First-principles data

[PBE] ordered RbTa0.5Nb0.5O3 [P4/mmm, no. 123]: crystal density = 6.663 g cm⁻³, nearest-neighbor distance averaged over all atoms = 2.202 angstrom, lattice constant a = 4.069 angstrom, cell length c = 8.139 angstrom, average of the 12 shortest interatomic distances from the Rb site = 2.877 angstrom
[PBEsol] iron cobalt palladium boride FeCoPd2B2 [Fmm2, no. 42]: crystal density = 9.443 g cm⁻³, nearest-neighbor distance averaged over all atoms = 2.231 angstrom, lattice constant a = 4.549 angstrom, unit-cell edge length b = 7.368 angstrom, cell length c = 7.329 angstrom, average of the 15 shortest interatomic distances from the Pd site = 2.601 angstrom
[PBEsol] ordered CdS0.625Se0.375 [P3m1, no. 156]: crystal density = 5.154 g cm⁻³, nearest-neighbor distance averaged over all atoms = 2.547 angstrom, lattice constant a = 4.195 angstrom, cell length c = 27.42 angstrom, average of the 4 shortest interatomic distances from the Cd site = 2.570 angstrom
[PBE+D3(BJ)] ordered AlSe0.5S0.5 [R3m, no. 160]: crystal density = 2.992 g cm⁻³, nearest-neighbor distance averaged over all atoms = 2.382 angstrom, lattice constant a = 3.637 angstrom, cell length c = 47.97 angstrom, average of the 4 shortest interatomic distances from the Al site = 2.428 angstrom